Calculated properties

We ran PBEsol ΔSCF on r2SCAN geometries on a germanium–oxygen divacancy in alpha-quartz GeO2 (P3121) (charge -2, atom: Ge with 5 O at 1.81 to 1.93 Å, 2.2 Å from the defect) (remark: such values missed their lab check; an unsure alignment) and found that its Ge 2p core-level shift relative to the perfect crystal is -1.09 eV. When a Ge atom (bonded to 1 N at 1.92 Å and 3 Ge at 2.43 to 2.54 Å; bonded to the added N; 1.9 Å into the Ge from the interface) at a Ge dangling bond (backed by three Ge) with N in place of the Ge (charge 0; 1.1 Å into the Ge from the interface) in a stack of Al2O3/Ge(001) interface is calculated with HSE06 ΔSCF (remark: atoms' shifts narrowly missed their lab check; one small model of the interface), the Ge 2p core-level shift relative to the mean binding energy inside defect-free Ge is 0.23 eV. When a Ge atom (bonded to 3 Ge at 2.53 to 2.62 Å; 0.0 Å from the defect's centre; 1.1 Å into the Ge from the interface) at a Ge dangling bond (backed by three Ge) (charge -1; 1.1 Å into the Ge from the interface) in a stack of GeO2 on Ge(001) is calculated with PBEsol ΔSCF on HSE06 geometries (remark: atoms' shifts narrowly missed their lab check; one small model of the interface), the Ge 2p BE shift vs. the same atom without the defect is -0.69 eV, the initial-state component of the Ge 2p CLS vs. the same atom in the defect-free cell is -0.61 eV and the final-state contribution to the Ge 2p core-level shift relative to the same atom without the defect is -0.08 eV. When a Ge atom (bonded to 1 Si at 2.40 Å and 2 Ge at 2.46 to 2.51 Å; 3.5 Å from the defect's centre; 3.2 Å into the Si0.5Ge0.5 from the interface) at a Ge vacancy (charge -2; 0.7 Å into the Si0.5Ge0.5 from the interface) in a stack of commensurately grown Si0.5Ge0.5 on the (001) surface of silicon is calculated with PBEsol ΔSCF on HSE06 geometries (remark: atoms' shifts narrowly missed their lab check; one small model of the interface), the Ge 2p BE shift vs. the same atom without the defect is -0.80 eV, the initial-state component of the Ge 2p CLS vs. the same atom in the defect-free cell is -0.66 eV and the final-state contribution to the Ge 2p core-level shift relative to the same atom without the defect is -0.14 eV. We ran r2SCAN ΔSCF on P on a lattice site paired with Sb on a lattice site in diamond-cubic Ge (Fd-3m) (at the measured lattice, charge 0, atom: Ge with 1 P at 2.34 Å and 3 Ge at 2.45 to 2.46 Å, 2.3 Å from the defect) (remark: such values missed their lab check; one k-point can split like atoms by about 0.3 eV) and found that its Ge 2p core-level shift relative to the perfect crystal is 0.11 eV, its initial-state Ge 2p binding-energy shift with respect to the pristine crystal is 0.12 eV and its final-state contribution to the Ge 2p core-level shift relative to the perfect crystal is -0.01 eV.